the gas-phase reaction [Sr(OEt)2]2 → 2 Sr(OEt)2 by a collision-limit estimate on r²SCAN-D4//PBE0-D3(BJ) (remark: not checked against measurements) => log10 of an upper bound on the high-pressure rate constant in s⁻¹ (200 °C) -6.5, log10 of an upper bound on the high-pressure rate constant in s⁻¹ (300 °C) -1.9, log10 of an upper bound on the high-pressure rate constant in s⁻¹ (400 °C) 1.4
amorphous Si4O5N2 network, reaction Si-O + H2 → Si-H + H-O of one molecule with one Si-O bond, at one 1.65 Å bond selected for low transition-state and product energies, attacked Si coordinated by 2 O and 2 N, leaving O by 2 Si, Si–O–Si angle 91° by r²SCAN+rVV10 (remark: not checked against measurements; a learned potential made the glass) => energy of the molecule beside the bond before it reacts (relative to the free gas and the empty glass) 0.53 eV
Hf(CH3O)4 + OH → Hf(CH3O)3(HCHO) + H2O (abstraction, gas phase) by collision theory for hard spheres 5 Å across (remark: not checked against measurements; no saddle was found, and the real rate may be far lower) => log10 of an upper bound on the rate constant in cm³ molecule⁻¹ s⁻¹ (100 °C, high-pressure limit) -9.3, log10 of an upper bound on the rate constant in cm³ molecule⁻¹ s⁻¹ (200 °C, high-pressure limit) -9.2, log10 of an upper bound on the rate constant in cm³ molecule⁻¹ s⁻¹ (300 °C, high-pressure limit) -9.2, log10 of an upper bound on the rate constant in cm³ molecule⁻¹ s⁻¹ (400 °C, high-pressure limit) -9.1
Ti at a Mo site of the coincidence interface joining the (110) face of tetragonal MoSi2 to the (0001) face of β-Si3N4, interfacial solute density of one atom per 0.53 nm², 3:1 surface cells in coincidence at 29.9°, Si3N4 side strained by 3.1% and 2.8% by r2SCAN (remark: not checked against measurements; an idealized interface, with no sites tried inside the Si3N4) => segregation energy from a substitutional site in bulk MoSi2 (negative if bound) (most stable site) -0.44 eV